DFT results

## M'-YTaO4 (P2/c), (010) surface, 5.4 Å film
AM05 results
ionization energy: 7.44 eV

## Sr2ZrTiO6 (I4/m), (100) surface, 11.1 Å film
r²SCAN+D3(BJ)-ATM results
ionization energy: 6.38 eV

## β-Si3N4 (P63/m), (0001) surface, 7.3 Å film
RPBE results
ionization energy: 5.58 eV

## MoW₂S₃Se₃ (Cm), atomically thin sheet, 2 layers
PBE+D3(BJ) results
remark: doubtful
ionization energy: 5.36 eV

## strontium dihydride (Fm-3m), (1 1 0) surface, 8.3 Å film
r²SCAN results
ionization energy: 3.62 eV

## SnPb₄SeTe₄ (R3m), (11-20) surface, 9.1 Å film
GGA-PBEsol results
ionization energy: 4.67 eV

## ordered Al₀.₇₅Ga₀.₂₅Se, atomically thin sheet
PBE+D3(BJ) results
remark: doubtful
ionization energy: 5.67 eV

## HfO2 (P42/nmc), (100) surface, 3.6 Å film
AM05 results
ionization energy: 5.98 eV

## BiSbTe₃ (R3m), atomically thin sheet, 2 layers
PBE0@PBE results
remark: doubtful
ionization energy: 5.10 eV

## SnSi2Ge3 (Imm2), (010) surface, 18.2 Å film, hydrogen-capped
r²SCAN results
ionization energy: 4.24 eV

## barium sulphide (P6₃/mmc), (11-20) surface, 4.4 Å film
HSE06@PBE results
ionization energy: 5.32 eV
measured: BaS (cubic, Fm-3m): ionisation energy = 4.9 eV (298 K, photoelectric threshold)

## ilmenite-type zinc metagermanate, (11-20) surface, 7.5 Å film
r²SCAN results
ionization energy: 7.47 eV

## In₃AsSb₂ (Imm2), (0 1 0) surface, 20.3 Å film
PBE+D3(BJ) results
ionization energy: 4.55 eV

## ordered Si₀.₅Ge₀.₅ (Pmma), (1 0 0) surface, 15.8 Å film, hydrogen-capped
TPSS results
ionization energy: 4.52 eV

## PbSi₂C₃ (Imm2), (1 0 0) surface, 6.5 Å film
PW91 results
ionization energy: 4.94 eV

## M-yttrium orthoniobate, (0 1 0) surface, 10.9 Å film
GGA-PBE results
ionization energy: 7.05 eV